DFT results

Mg12Au2Ga5 intermetallic (C2/m) was studied in DFT-r2SCAN, where its mean Bader basin volume (Mg) equals 8.4 Å³, its mean Bader basin volume (Au) equals 48.0 Å³ and its mean Bader basin volume (Ga) equals 36.0 Å³. Within DFT-r2SCAN, DyCuSn (P63mc) is found to have a permittivity at 633 nm (ε1) of 15 and a permittivity at 633 nm (ε2) of 35.